DFT results

SiO2(101) surface in the α-cristobalite phase with a silanol number of 4.9 OH/nm² (single silanols), etch step (*O)3Si(CH3) + H2O(g) → (*O)2Si(CH3)(OH) + *OH (H2O breaking the Si-O back bond), 1.63 nm² cell | HSE06-D3(BJ)//r2SCAN+rVV10 (remark: r2SCAN+rVV10 missed its lab check on barriers) | activation energy from the adsorbed state 2.09 eV | transition-state energy relative to the separated reactants 1.52 eV | backward barrier 1.51 eV